rev-vdW-DF2 predicts that NH2NH adsorbed on a (111) iridium surface already carrying 1.2 ethylcyclopentadienyl ligands per square nanometer (cell cross-section 1.61 nm^2) has a sum of net atomic Bader charges over the adsorbate of -0.16 e, a Δφ on adsorption of -0.51 eV and a highest harmonic wavenumber of the adsorbate of 3354 cm-1.
ωB97M-V//ωB97X-D3(BJ) gives the gas-phase oxidative addition Ru(cod)(CO)2 + CH3OH → RuH(CH3O)(cod)(CO)2 (cod: 1,5-cyclooctadiene) (remark: this method missed its lab check on transition metals' reaction enthalpies) an enthalpy of reaction at 298 K of -45.5 kJ/mol, a Gibbs free energy of reaction at 100 °C and 1 bar of 21.0 kJ/mol, a Gibbs free energy of reaction at 200 °C and 1 bar of 38.8 kJ/mol, a Gibbs free energy of reaction at 300 °C and 1 bar of 56.5 kJ/mol and a Gibbs free energy of reaction at 400 °C and 1 bar of 74.0 kJ/mol.